First-principles data

## Y2NiGe6 in Amm2
DFT-r2SCAN results
volume: 19.1 Å³ per atom

## ordered Mg₀.₅Zn₀.₅S in Pmn2₁
DFT-r2SCAN results
lattice constant a: 3.906 Å
lattice constant b: 6.811 Å
lattice constant c: 6.344 Å